DFT results

DFT-PBEsol run on HfVSi₂ (hafnium vanadium silicide) (Pmn2₁, no. 31) finished: density of states within about 0.2 eV of the Fermi level = 0.623 states/eV per atom